Simulation summary

1. reaction Ru(C2H5)Cp(CO)2* → Ru(C2H5)(CO)2* + (Cp)* on Ru(0001) precovered with 7.5 H per nm², 1.59 nm² cell: rev-vdW-DF2 (remark: this method missed its lab check on clean surfaces' barriers; DFT didn't follow the whole path; the clean surface's value is doubtful; it binds differently on the clean surface) difference in gas-referenced transition-state energy between the covered and clean surfaces (covered − clean) 0.20 eV
2. reaction Mo((CH3)3CN)2(N(CH3)2)2* → Mo((CH3)3CN)2(N(CH3)2)* + N(CH3)2* on Mo(110) precovered with 24.0 B per nm², 1.75 nm² cell: optB88-vdW//rev-vdW-DF2 (remark: the same calculation in rev-vdW-DF2 missed its lab check on clean surfaces' barriers; the search may have missed a lower arrangement of the layer; it binds differently on the clean surface) difference in gas-referenced transition-state energy between the covered and clean surfaces (covered − clean) 0.31 eV
3. the reaction RhCl(CO)2* → Rh(CO)2* + Cl* on Rh(111) precovered with 7.9 CO per nm², 1.01 nm² cell: r²SCAN+rVV10//rev-vdW-DF2 (remark: the same calculation in rev-vdW-DF2 missed its lab check on clean surfaces' barriers; the barrier may be too high, as the path starts above the reactants' lowest state; the layer rearranges into a higher form than its reference, and a lower one may exist; the slab's lower magnetic state isn't used) difference in gas-referenced transition-state energy between the covered and clean surfaces (covered − clean) 1.57 eV